Computed values

Compound	Space group	System	Method	Remark	Result
Au2Hg	Cmcm	-	r2SCAN+D4	-	bulk modulus K 87 GPa
tetragonal intermetallic FeCo2Pd3	No. 123	-	DFT (r2SCAN)	-	volume per atom 13.2 A^3/atom
monoclinic scandium hafnium niobium carbide (ScHfNb2C4)	No. 10	(111) face, sites: 2	RPA, on RPBE's structures	-	RPA adsorption energy of CO -0.54 eV
hexagonal magnesium zinc oxide (Mg7Zn3O10)	No. 187	-	hybrid DFT (HSE06)	-	calculated energy gap 4.03 eV
monoclinic lithium cobalt oxide (LiCo3O6)	No. 12	-	DFT (r2SCAN)	-	magnetic moment per atom 0.00 μ_B/atom
orthorhombic cobalt molybdenum nitride (Co2MoN3)	No. 44	(010) face	DFT (r2SCAN)	on (010), with the saddle 0.61 eV below the gas	dissociative adsorption barrier of gas-phase H2O (r2SCAN) 0.00 eV
Zr2SiAs3	P-4m2	-	DFT (r2SCAN)	-	magnetic moment per atom 0.00 μ_B/atom
orthorhombic lithium magnesium indium oxide (LiMg3InO5)	No. 63	-	G0W0 with the Bethe-Salpeter equation (from r2SCAN)	-	lowest direct exciton energy (G0W0+BSE) 5.49 eV; calculated exciton binding energy included in the optical gap 0.38 eV
monoclinic intermetallic Ni3Pt8Cu	No. 12	-	DFT (r2SCAN)	-	modulus of rigidity (G) 90 GPa; E-modulus 239 GPa
Li2CaMgAl2N4	P-1	-	hybrid DFT (HSE06)	-	calculated minimum direct energy gap 4.33 eV
MoBe2	Fd-3m	(100) surface	DFT-PBEsol	-	electron work function 4.21 eV
MnRu3Ga4	Im-3m	-	DFT (r2SCAN)	-	volume per atom 13.6 A^3/atom